MgZnSeS (space group P3m1), p-type carriers
functional: HSE06 + SOC
thermopower S with 1e+18 carriers/cm³ at 300 K: 466 uV/K
thermopower S with 1e+19 carriers/cm³ at 300 K: 274 uV/K
thermopower S with 1e+20 carriers/cm³ at 300 K: 118 uV/K
thermopower S with 1e+21 carriers/cm³ at 300 K: 45 uV/K

LaGaF6 (space group Fm-3m), holes
functional: HSE06 + SOC
remark: The holes are so heavy that they may hop rather than move in bands, which the calculation assumes
thermopower S with 1e+18 carriers/cm³ at 300 K: 852 uV/K
thermopower S with 1e+19 carriers/cm³ at 300 K: 654 uV/K
thermopower S with 1e+20 carriers/cm³ at 300 K: 455 uV/K
thermopower S with 1e+21 carriers/cm³ at 300 K: 257 uV/K

Hf2Ru3Sb2 (space group R3m), p-type carriers
functional: HSE06 + SOC
thermopower S with 1e+18 carriers/cm³ at 300 K: 450 uV/K
thermopower S with 1e+19 carriers/cm³ at 300 K: 258 uV/K
thermopower S with 1e+20 carriers/cm³ at 300 K: 105 uV/K
thermopower S with 1e+21 carriers/cm³ at 300 K: 30 uV/K

Sr2YSbO6 (space group P21/c), electrons in the conduction band
functional: HSE06 + SOC
thermopower S with 1e+18 carriers/cm³ at 300 K: -382 uV/K
thermopower S with 1e+19 carriers/cm³ at 300 K: -194 uV/K
thermopower S with 1e+20 carriers/cm³ at 300 K: -61 uV/K
thermopower S with 1e+21 carriers/cm³ at 300 K: -39 uV/K

BaBiNbO6 (space group P-31c), electrons in the conduction band
functional: r²SCAN + SOC
thermopower S with 1e+18 carriers/cm³ at 300 K: -532 uV/K
thermopower S with 1e+19 carriers/cm³ at 300 K: -336 uV/K
thermopower S with 1e+20 carriers/cm³ at 300 K: -155 uV/K
thermopower S with 1e+21 carriers/cm³ at 300 K: -26 uV/K

AgAlP2S6 (space group C2), p-type carriers
functional: HSE06 + SOC
thermopower S with 1e+18 carriers/cm³ at 300 K: 518 uV/K
thermopower S with 1e+19 carriers/cm³ at 300 K: 324 uV/K
thermopower S with 1e+20 carriers/cm³ at 300 K: 169 uV/K
thermopower S with 1e+21 carriers/cm³ at 300 K: 84 uV/K

Mg4Nb2O9 (space group P-3c1), holes
functional: r²SCAN + SOC
thermopower S with 1e+18 carriers/cm³ at 300 K: 737 uV/K
thermopower S with 1e+19 carriers/cm³ at 300 K: 539 uV/K
thermopower S with 1e+20 carriers/cm³ at 300 K: 344 uV/K
thermopower S with 1e+21 carriers/cm³ at 300 K: 167 uV/K

Ba4RhSbO8 (space group Cmmm), holes
functional: HSE06 + SOC
thermopower S with 1e+18 carriers/cm³ at 300 K: 633 uV/K
thermopower S with 1e+19 carriers/cm³ at 300 K: 436 uV/K
thermopower S with 1e+20 carriers/cm³ at 300 K: 248 uV/K
thermopower S with 1e+21 carriers/cm³ at 300 K: 108 uV/K

thortveitite (scandium disilicate), p-type carriers
functional: HSE06 + SOC
thermopower S with 1e+18 carriers/cm³ at 300 K: 703 uV/K
thermopower S with 1e+19 carriers/cm³ at 300 K: 505 uV/K
thermopower S with 1e+20 carriers/cm³ at 300 K: 311 uV/K
thermopower S with 1e+21 carriers/cm³ at 300 K: 144 uV/K

Ba2YCu5S6 (space group C2/m), holes
functional: r²SCAN + SOC
remark: The undoped crystal's own electrons and holes change the coefficient by 10 μV/K or more up to 10¹⁸ per cm³ at 900 K, and the second set's often at heavier doping and lower temperature too. Those values hang on the gap, and on giving electrons and holes the same relaxation time. r2SCAN usually makes a gap too narrow. HSE06 gives these bands a gap of 1.83 eV
thermopower S with 1e+18 carriers/cm³ at 300 K: 520 uV/K
thermopower S with 1e+19 carriers/cm³ at 300 K: 324 uV/K
thermopower S with 1e+20 carriers/cm³ at 300 K: 148 uV/K
thermopower S with 1e+21 carriers/cm³ at 300 K: 52 uV/K

YBiO4 (space group C2/c), electrons
functional: HSE06 + SOC
thermopower S with 1e+18 carriers/cm³ at 300 K: -372 uV/K
thermopower S with 1e+19 carriers/cm³ at 300 K: -184 uV/K
thermopower S with 1e+20 carriers/cm³ at 300 K: -56 uV/K

calcium ferrite-type MgAl2O4 (space group Pnma), holes
functional: HSE06 + SOC
thermopower S with 1e+18 carriers/cm³ at 300 K: 746 uV/K
thermopower S with 1e+19 carriers/cm³ at 300 K: 548 uV/K
thermopower S with 1e+20 carriers/cm³ at 300 K: 352 uV/K
thermopower S with 1e+21 carriers/cm³ at 300 K: 168 uV/K

NbO(AsO4) (space group P4/n), p-type carriers
functional: r²SCAN + SOC
thermopower S with 1e+18 carriers/cm³ at 300 K: 765 uV/K
thermopower S with 1e+19 carriers/cm³ at 300 K: 566 uV/K
thermopower S with 1e+20 carriers/cm³ at 300 K: 369 uV/K
thermopower S with 1e+21 carriers/cm³ at 300 K: 176 uV/K

PbSb2Te4 (space group R-3m), p-type carriers
functional: HSE06 + SOC
thermopower S with 1e+18 carriers/cm³ at 300 K: 222 uV/K
thermopower S with 1e+19 carriers/cm³ at 300 K: 141 uV/K
thermopower S with 1e+20 carriers/cm³ at 300 K: 108 uV/K
thermopower S with 1e+21 carriers/cm³ at 300 K: 29 uV/K

Ca3Ta2O8 (space group C2/c), p-type carriers
functional: HSE06 + SOC
thermopower S with 1e+18 carriers/cm³ at 300 K: 730 uV/K
thermopower S with 1e+19 carriers/cm³ at 300 K: 531 uV/K
thermopower S with 1e+20 carriers/cm³ at 300 K: 332 uV/K
thermopower S with 1e+21 carriers/cm³ at 300 K: 127 uV/K

LaZnPO (space group P4/nmm), p-type carriers
functional: r²SCAN + SOC
remark: The undoped crystal's own electrons and holes change the coefficient by 10 μV/K or more up to 10¹⁸ per cm³ at 900 K, and the second set's often at heavier doping and lower temperature too. Those values hang on the gap, and on giving electrons and holes the same relaxation time. r2SCAN usually makes a gap too narrow. HSE06 gives these bands a gap of 1.40 eV
thermopower S with 1e+18 carriers/cm³ at 300 K: 540 uV/K
thermopower S with 1e+19 carriers/cm³ at 300 K: 346 uV/K
thermopower S with 1e+20 carriers/cm³ at 300 K: 175 uV/K
thermopower S with 1e+21 carriers/cm³ at 300 K: 44 uV/K